Compound & Symmetry & Theory & Result & experiment \\
\hline
tetragonal As1 Cu3 Te4 & #121 & DFT-PBEsol & crystal density 6.23 g/cm^3; signed distance to the hull of all other phases (positive above) 46 meV/atom; DOS at E$_F$ 0.36 per eV per atom & - \\
triclinic bismuth triazide & #2 & r2SCAN+rVV10 & crystal density 4.14 g/cm^3; signed distance to the hull of all other phases (positive above) 567 meV/atom; cohesion energy 4.05 eV/atom & - \\
tetragonal Ca2 Cl2 O5 Ti2 & #139 & r2SCAN+rVV10 & crystal density 3.24 g/cm^3; signed distance to the hull of all other phases (positive above) 14 meV/atom; cohesion energy 6.09 eV/atom & - \\
cubic I3 La3 Pt1 & #214 & r2SCAN+rVV10 & crystal density 6.56 g/cm^3; signed distance to the hull of all other phases (positive above) -22 meV/atom; cohesion energy 4.81 eV/atom; DOS at E$_F$ 0.71 per eV per atom & - \\
trigonal As4 Ge1 Te7 & #164 & r2SCAN+D4 & crystal density 6.26 g/cm^3; signed distance to the hull of all other phases (positive above) 27 meV/atom & - \\
hexagonal C18 Hf36 Si17 Sn1 & #187 & DFT-PBEsol & crystal density 10.95 g/cm^3; signed distance to the hull of all other phases (positive above) 94 meV/atom; DOS at E$_F$ 0.36 per eV per atom & - \\
In24IrAs7Se48 & P1 & r2SCAN+rVV10 & crystal density 5.53 g/cm^3; signed distance to the hull of all other phases (positive above) 49 meV/atom; cohesion energy 3.28 eV/atom & - \\
CaNi4Ga2 & P42/mnm & DFT-r2SCAN & crystal density 7.01 g/cm^3; signed distance to the hull of all other phases (positive above) 54 meV/atom; cohesion energy 4.11 eV/atom; DOS at E$_F$ 0.58 per eV per atom & - \\
orthorhombic O8 Pb2 Te3 & #63 & DFT-r2SCAN & crystal density 6.94 g/cm^3; signed distance to the hull of all other phases (positive above) -15 meV/atom; cohesion energy 3.90 eV/atom & density 7.16 g/cm³ (orthorhombic) \\
hexagonal Bi3 Ga1 Nd5 & #193 & r2SCAN+rVV10 & crystal density 8.95 g/cm^3; signed distance to the hull of all other phases (positive above) 6 meV/atom; DOS at E$_F$ 0.66 per eV per atom & - \\
trigonal O1 Ti4 & #149 & DFT-r2SCAN & crystal density 4.80 g/cm^3; cohesion energy 5.52 eV/atom; DOS at E$_F$ 0.674 per eV per atom & - \\
triclinic Hf3 O8 Sn1 & #2 & DFT-r2SCAN & crystal density 9.34 g/cm^3; signed distance to the hull of all other phases (positive above) 42 meV/atom; cohesion energy 7.05 eV/atom & - \\